Computed values

| Crystal | Symmetry | Functional | Width of the hyperbolic frequency range [eV] | Mean imaginary dielectric constant ε₂ due to interband transitions at wavelengths of 800 to 2500 nm |
|---|---|---|---|---|
| orthorhombic Hf<sub>2</sub>TiAl | No. 51 | DFT-r2SCAN | 0.00 | 41 |
| Sr3Pd2Zn4 | C2/m | DFT-r2SCAN | 0.00 | 25 |
| tetragonal Ca<sub>3</sub>AgAu<sub>2</sub> | No. 123 | DFT-r2SCAN | 0.00 | 4.2 |
| Ca3Pt2Ga4 | C2/m | DFT-r2SCAN | 0.00 | 29 |
| Sc6Pt2Ga | Immm | DFT-r2SCAN | 0.00 | 38 |
| Pt5AuZn6 | Cmmm | DFT-r2SCAN | 0.00 | 14 |
| PtCu2Zn4 | I4/mmm | DFT-r2SCAN | 0.00 | 44 |
| Sr2Ir2In3 | C2/m | DFT-r2SCAN | 0.00 | 33 |
| orthorhombic SrPt<sub>3</sub>Ge | No. 63 | DFT-r2SCAN | 0.00 | 37 |
| orthorhombic LaY<sub>2</sub>In<sub>2</sub> | No. 63 | DFT-r2SCAN | 0.00 | 35 |
| hexagonal Ti<sub>4</sub>AuC<sub>2</sub>Sb | No. 187 | DFT-r2SCAN | 0.00 | 49 |
| tetragonal La<sub>2</sub>PtZn<sub>4</sub>Ga<sub>3</sub> | No. 115 | DFT-r2SCAN | 0.00 | 39 |